First-principles data

* cubic Co3NiSi8 [No. 221]: revTPSS heat of formation -0.55 eV/atom
* orthorhombic HgZn4TeSe4 [No. 44]: r²SCAN hydrogenic donor binding energy 8.9 meV, aB* of a hydrogen-like donor 65.9 Å, static permittivity εs in the screened Coulomb potential of a point charge 12.3